With mBEEF, we obtain for a Pd-on-Ag substitution (12-fold site) in orthorhombic Al7Ag5Sr (Imm2) (10% Pd) a density of states within about 0.4 eV of the Fermi energy of 0.259 states/eV per atom.
Calculations on monoclinic W3NbS7Se (Cm) with vdW-DF3-opt1 yield a density of states within about 0.4 eV of the Fermi energy of 0.288 states/eV per atom.
Calculations on trigonal Cu2MgCaP2 (P-3m1) with r²SCAN yield a density of states within about 0.4 eV of the Fermi energy of 0.081 states/eV per atom.
Calculations on Ta substituting for Y (next to 10 Ga and 3 Ni) in Y2RuNiGa4 (Amm2) (1 in 8) with vdW-DF-C09 yield a density of states within about 0.4 eV of the Fermi energy of 0.603 states/eV per atom.
Calculations on a neutral Se vacancy (site 6 of 8) in monoclinic MoNbTi2Se8 (Cm) (24-atom cell) with r²SCAN (remark: doubtful) yield a density of states within about 0.4 eV of the Fermi energy of 0.345 states/eV per atom, a near-EF spin polarization of 20.03 %, a total magnetization of the cell of 2.158 Bohr magnetons and a highest spin moment of any atom of 0.707 Bohr magnetons.
Calculations on a Ge-on-Al substitution in hexagonal AlV4MgC2 (P-6m2) (1 in 4) with HSE yield a density of states within about 0.4 eV of the Fermi energy of 0.437 states/eV per atom.
Calculations on a Sc-on-Co substitution in delafossite CoPdO2 (1 in 7) with HISS yield a density of states within about 0.4 eV of the Fermi energy of 0.075 states/eV per atom.
With r²SCAN, we obtain for a Zn-on-Mo substitution in rhombohedral Al5Mo (R-3c) (25% Zn) a density of states within about 0.4 eV of the Fermi energy of 0.347 states/eV per atom.
With r²SCAN, we obtain for neutral antisite Nb on the Ti sublattice in tetragonal Nb4TiC4 (I4/m) (36-atom cell) a density of states within about 0.4 eV of the Fermi energy of 0.408 states/eV per atom.
With MS-PBEl, we obtain for a neutral Cu interstitial in SrMgCu10 (Pmmm) (24-atom cell) a density of states within about 0.4 eV of the Fermi energy of 0.332 states/eV per atom.
With HSE, we obtain for a Cd-on-Ga substitution (9-fold site) in hexagonal Ga4Au6Sr (P-6m2) (1 in 12) a density of states within about 0.4 eV of the Fermi energy of 0.293 states/eV per atom.
With rev-vdW-DF2, we obtain for a neutral Au self-interstitial in tetragonal Al3InAu2 (P-4m2) (24-atom cell) a density of states within about 0.4 eV of the Fermi energy of 0.262 states/eV per atom.
Calculations on orthorhombic Nb2TiSi6 (C222) with r2SCAN+SOC yield a density of states within about 0.4 eV of the Fermi energy of 0.268 states/eV per atom.
With LDA, we obtain for neutral antisite Al on the Au sublattice (12-fold site) in hexagonal Al3Au7 (P63mc) (40-atom cell) a density of states within about 0.4 eV of the Fermi energy of 0.285 states/eV per atom.
With GGA-PBEsol, we obtain for a Fe-on-vanadium substitution (site 1 of 4) in trigonal V8Ti3Zr (P3m1) (1 in 24) a density of states within about 0.4 eV of the Fermi energy of 1.610 states/eV per atom.
Calculations on neutral antisite Fe on the Cu sublattice in monoclinic Cu2FeSc8 (C2/m) (33-atom cell) with r²SCAN yield a density of states within about 0.4 eV of the Fermi energy of 0.791 states/eV per atom.
Calculations on a neutral Si self-interstitial in orthorhombic Zr5Si2As (Fmmm) (32-atom cell) with HSE yield a density of states within about 0.4 eV of the Fermi energy of 0.525 states/eV per atom.
With MVS, we obtain for a neutral N vacancy in trigonal Ti4Si2CN (P-3m1) (32-atom cell) a density of states within about 0.4 eV of the Fermi energy of 0.451 states/eV per atom.
Calculations on a neutral Te vacancy (next to 1 Hf and 2 Ti) in a sheet of Hf2TiSe2Te4 (27-atom cell) with GGA-PBEsol yield a density of states within about 0.4 eV of the Fermi energy of 0.431 states/eV per atom.
With r²SCAN, we obtain for Os substituting for Fe in Sc3FeC3 (Cmcm) (1 in 4) a density of states within about 0.4 eV of the Fermi energy of 0.451 states/eV per atom, a near-EF spin polarization of 0.78 %, a total magnetization of the cell of 3.275 Bohr magnetons and a highest spin moment of any atom of 1.536 Bohr magnetons.
Calculations on tetragonal PdBaGeSi2 (I4mm) with HSE yield a density of states within about 0.4 eV of the Fermi energy of 0.305 states/eV per atom.
With WC, we obtain for neutral antisite Ni on the Al sublattice (site 1 of 5) in monoclinic Al5Ag4Ni (Pm) (40-atom cell) a density of states within about 0.4 eV of the Fermi energy of 0.307 states/eV per atom.
Calculations on neutral antisite Rh on the Mg sublattice in tetragonal Zn2Rh4TiMg (P4/mmm) (32-atom cell) with GGA-PBEsol yield a density of states within about 0.4 eV of the Fermi energy of 0.534 states/eV per atom.
With GGA-PBEsol, we obtain for tetragonal GaInTi2 (P4/mmm) a density of states within about 0.4 eV of the Fermi energy of 0.751 states/eV per atom.
With rev-vdW-DF2, we obtain for rhombohedral Sn4AgPt2 (R-3m) a density of states within about 0.4 eV of the Fermi energy of 0.359 states/eV per atom.
With HSE, we obtain for trigonal Al3Co4Ti2 (P-3m1) a density of states within about 0.4 eV of the Fermi energy of 0.218 states/eV per atom, a near-EF spin polarization of 71.21 % and a highest spin moment of any atom of 1.690 Bohr magnetons.
Calculations on neutral antisite Sn on the Au sublattice (9-fold site) in tetragonal SnAlAu2Ba (P4/nmm) (30-atom cell) with GGA-PBEsol (remark: doubtful: a label or description may not fit the structure that was computed) yield a density of states within about 0.4 eV of the Fermi energy of 0.503 states/eV per atom.
Calculations on Mg2Sc4Sn3Si (Amm2) with r²SCAN yield a density of states within about 0.4 eV of the Fermi energy of 0.427 states/eV per atom and an E_mix (ref. MgSc2Sn2 and MgSc2Si2, both P4/mbm) of 23.29 meV atom⁻¹.
With LDA, we obtain for an Al-on-Ga substitution in cubic SnGaCo (F-43m) (1 in 8) a density of states within about 0.4 eV of the Fermi energy of 0.707 states/eV per atom.
With GGA-PBEsol, we obtain for orthorhombic Ni4CuRh3 (Cmmm) a density of states within about 0.4 eV of the Fermi energy of 1.628 states/eV per atom, a near-EF spin polarization of -6.68 %, a highest spin moment of any atom of 0.262 Bohr magnetons and an E_mix (ref. Rh3Ni5 and Rh3Cu5, both Cmmm) of -6.329 meV atom⁻¹.
With GGA-PBEsol, we obtain for Pd substituting for Ru in RuRh4Al5 (P4/mmm) (1 in 4) a density of states within about 0.4 eV of the Fermi energy of 0.240 states/eV per atom.
With r²SCAN, we obtain for Sc7P3 (P63mc) a density of states within about 0.4 eV of the Fermi energy of 0.854 states/eV per atom.